Task: estimate the r²SCAN result for monoclinic Pb$_4$Cu$_2$Se$_5$ (C2/m, No. 12).
Answer: density 7.94 g/cc, energy above the lowest-energy combination of other phases 44 meV per atom and atomisation energy per atom 3.37 eV atom⁻¹

Task: estimate the r²SCAN result for tetragonal Nb$_8$Re$_2$O$_7$ (P4/mmm, No. 123).
Answer: density 9.33 g/cc, energy above the lowest-energy combination of other phases 91 meV per atom, atomisation energy per atom 6.88 eV atom⁻¹ and N(E$_F$) 0.44 per eV per atom

Task: estimate the r²SCAN result for YZr3In2 (P4/mmm).
Answer: density 6.85 g/cc, energy above the lowest-energy combination of other phases 85 meV per atom, atomisation energy per atom 4.65 eV atom⁻¹ and N(E$_F$) 0.87 per eV per atom

Task: estimate the r²SCAN result for BaAgP3 (P212121).
Answer: density 4.79 g/cc, energy above the lowest-energy combination of other phases 77 meV per atom and atomisation energy per atom 3.61 eV atom⁻¹

Task: estimate the r2SCAN+U result for rhombohedral NiGe$_2$O$_5$ (R3, No. 146).
Answer: density 4.98 g/cc and energy above the lowest-energy combination of other phases 87 meV per atom

Q: What does r²SCAN give for orthorhombic CaGdTiTaO$_7$ (Imma, No. 74)?
A: The density is 6.55 g/cc, the energy above the lowest-energy combination of other phases is 25 meV per atom and the atomisation energy per atom is 6.97 eV atom⁻¹.

Task: estimate the r²SCAN result for K3NaO (Pm-3m).
Answer: density 1.52 g/cc, energy above the lowest-energy combination of other phases 182 meV per atom and atomisation energy per atom 1.87 eV atom⁻¹

Task: estimate the rev-vdW-DF2 result for hexagonal As$_2$S$_3$ (P6$_3$, No. 173).
Answer: density 3.20 g/cc
Experimentally, As2S3 (monoclinic, P21/c) has a density of 3.46 g/cm³ (298 K).